HfZrO4 (space group Pc), Sc-Sc pair (Sc_{Hf}–Sc_{Hf}), polar orthorhombic phase, alternating Hf/Zr (001) layers, charge state 0
functional: r2SCAN
remark: such values missed their lab check
initial-state shift in O 1s core-electron binding energy (ΔCEBE) from its perfect-crystal value, for a single atom 0.9 Å from the defect center: 2.52 eV
initial-state shift in O 1s core-electron binding energy (ΔCEBE) from its perfect-crystal value, for a single atom 1.7 Å from the defect center: 2.35 eV
initial-state shift in O 1s core-electron binding energy (ΔCEBE) from its perfect-crystal value, for a single atom 2.0 Å from the defect center: -0.23 eV
initial-state shift in O 1s core-electron binding energy (ΔCEBE) from its perfect-crystal value, for a single atom 2.6 Å from the defect center: -0.17 eV
initial-state shift in O 1s core-electron binding energy (ΔCEBE) from its perfect-crystal value, for a single atom 2.7 Å from the defect center: -0.11 eV
initial-state shift in O 1s core-electron binding energy (ΔCEBE) from its perfect-crystal value, for a single atom 2.9 Å from the defect center: -0.21 eV